ordered Zr$_{0.5}$Ti$_{0.5}$N in P$\bar{6}$m2, hexagonal, neutral zirconium vacancy defect, 36 atoms per supercell by PBEsol -> DOS near E$_{F}$ (about ±0.4 eV) 0.311 states/eV per atom
RhCo in Amm2, Mn substituting for Co, under -1.2% of biaxial strain in the (10-10) plane, 1 in 16 by PBEsol -> DOS near E$_{F}$ (about ±0.4 eV) 1.296 states/eV per atom, spin polarization around the Fermi energy 2.08 %, net spin magnetisation per cell 34.58 μ_B, maximum site-projected spin moment 1.900 μ_B
Sr$_{5}$Si$_{3}$ in I4/mcm, tetragonal, neutral silicon vacancy defect (9-fold site), 32 atoms per supercell by optB88-vdW -> DOS near E$_{F}$ (about ±0.4 eV) 0.423 states/eV per atom
LaY3Se4 in Pm-3m by LDA -> DOS near E$_{F}$ (about ±0.4 eV) 0.496 states/eV per atom